According to r²SCAN, TaB [Cmcm] has a magnetization M of 0.00 Bohr magnetons per atom.
According to r²SCAN, ReSnF6 [R-3] has a maximum atomic magnetic moment μ_max of 1.48 Bohr magnetons, a μ_0M_s of 0.00 T and a min(E_non-FM) − EFM of -1.3 meV per magnetic atom.
At the r²SCAN level, Sn2Re3W5Ta10 [R-3m] shows an average volume per atom of 17.1 A^3/atom.
According to r²SCAN, ordered Rb0.5K0.5PaSi2O7 [Amm2] has a magnetization M of 0.00 Bohr magnetons per atom.
According to r²SCAN, RuReLa2Si2 [P-4m2] has a D_calc of 7.83 g/cm3, a formation energy ΔEcp relative to the most competing phases of 71 meV/atom, a cohesive energy Ec of 5.81 eV per atom and an electronic density of states at the Fermi level N(EF) of 0.90 per eV per atom.
At the a learned potential, quasi-harmonic to first order, on a structure that the potential relaxed and DFT didn't level, Sm2MoSiO8 [I-4m2] shows a mean linear thermal expansivity at 300 K calculated with a machine-learned force field (MLFF) of 1.2 10⁻⁶/K, a MLIP-predicted mean CLTE, 300 K to 1000 K of 2.1 10⁻⁶/K, a Grüneisen parameter γ at 300 K (MLIP) of 0.22, an αV KT (300 K, ML potential) of 0.48 MPa/K, an αa(300 K) from a machine-learned interatomic potential of -1.7 10⁻⁶/K and a MLIP-predicted axial thermal expansion coefficient αb at 300 K of -1.7 10⁻⁶/K.
According to r2SCAN+rVV10, ordered Mg0.5Cd0.5Te [I-42d] has a D_calc of 4.79 g/cm3 and a cohesive energy Ec of 2.81 eV per atom.
At the PBE level, RbAl2I7 [Fdd2] shows a calculated bandgap of 3.63 eV.
At the PBE level, Tl2HgO2F4 [Ccce] shows a heat of formation of -1.23 eV per atom.
According to PBE0, AlCoBO4 [I-4] has a PBE0 band gap of 5.89 eV.
At the r²SCAN level, barium zirconium borate [R-3] shows a D_calc of 4.37 g/cm3 and a cohesive energy Ec of 6.89 eV per atom.
At the r2SCAN+U level, FeNa4O2F3 [R-3m] shows a maximum atomic magnetic moment μ_max of 4.05 Bohr magnetons, a μ_0M_s of 0.52 T and a min(E_non-FM) − EFM of 12 meV per magnetic atom.
At the PBE level, Ni2YGe2 [I4/mmm] (ISPIN = 1) shows a bulk modulus of 119 GPa.
According to PBE, Li4SiO4 [Cmcm] has a calculated min. direct gap of 5.32 eV.
According to r2SCAN+rVV10, LuLiTe2 [P63mc] has a magnetization M of 0.00 Bohr magnetons per atom.
At the r2SCAN+rVV10 level, HPOF2 [Pnma] shows a D_calc of 2.36 g/cm3, a formation energy ΔEcp relative to the most competing phases of 37 meV/atom and a cohesive energy Ec of 4.10 eV per atom.